Simulation summary

Hf1 K1 O6 Ti1 Y1 in F4̄3m, no. 216 was studied in QSGW, where its calculated bandgap equals 4.86 eV. Within r2SCAN, Ca1 O3 Zn2 in I4̄m2, no. 119 is found to have a calculated bandgap of 1.89 eV. Cd1 Pb2 S3 in I4/mmm, no. 139 (biaxially strained by +0.5% in the (110) plane) was studied in PBEsol, where its calculated bandgap equals 0.00 eV. Within PBEsol, Ge1 Hf1 Ni1 Si1 in P4/nmm, no. 129 is found to have a calculated bandgap of 0.00 eV. B3 C1 Co2 Gd2 in P1, no. 1 was studied in HSEsol, where its calculated bandgap equals 0.00 eV. Within r2SCAN, Ga2Sb4N3P3 in P3m1 (on the lattice of Ga2Al4N3P3) is found to have a calculated bandgap of 0.00 eV. C4Cl3CoO4Si in R3 was studied in HSE06+D3, where its calculated bandgap equals 5.43 eV. Within r2SCAN, Mn1 O8 Rh2 Se1 in P2/m, no. 10 is found to have a calculated bandgap of 0.00 eV. CaAg2O4 in I41/a was studied in r2SCANh, where its calculated bandgap equals 2.10 eV. BeMg3S2Se2 in R3m was studied in OFR2, where its calculated bandgap equals 2.72 eV. Fe5 Mn1 Pd2 in I4/mmm, no. 139 was studied in optPBE-vdW, where its calculated bandgap equals 0.00 eV. Mg1 Pb1 Se6 Sn4 in P2/m, no. 10 was studied in MS-PBEl, where its calculated bandgap equals 0.00 eV. Li3LaAs2 in P-3m1 was studied in evGW0@r2SCAN, where its calculated bandgap equals 0.82 eV. Within HSE12, Ba2In in P-62m is found to have a calculated bandgap of 0.00 eV. Within LDA, GaAl4B3P8 in Cm is found to have a calculated bandgap of 0.68 eV. Within HSE06, Hf3NbO8 in Cmmm (-1% uniaxial strain along [001]) (remark: doubtful: a missing or small moment may come from starting with too little spin, or none) is found to have a calculated bandgap of 0.00 eV. Within r2SCAN, Au4 Bi1 In2 Sb1 in Fmmm, no. 69 is found to have a calculated bandgap of 0.00 eV. Ba1 K1 P1 in F4̄3m, no. 216 (biaxially strained by -2.4% in the (110) plane) was studied in GW (G0W0@r2SCAN), where its calculated bandgap equals 2.02 eV. Cs2 F2 I4 Ti1 in C2/m, no. 12 (at the lattice parameters of Cs₂TiF₂Br₄) was studied in HSE06, where its calculated bandgap equals 1.52 eV. Mg6Zn4CdSi in Cmmm was studied in HSE06, where its calculated bandgap equals 0.00 eV. Ag2 Hg1 S2 Se2 Sn1 in Amm2, no. 38 was studied in HSE06, where its calculated bandgap equals 0.66 eV. Ag2 Be1 S1 Si1 Te3 in P1, no. 1 was studied in HSE06, where its calculated bandgap equals 2.08 eV. Ba1 Hg2 P2 Sr1 in P3̄m1, no. 164 was studied in MS-PBEl, where its calculated bandgap equals 0.00 eV. Within HSE06, Hg4 Mg3 S1 Te6 in R3m, no. 160 is found to have a calculated bandgap of 0.88 eV.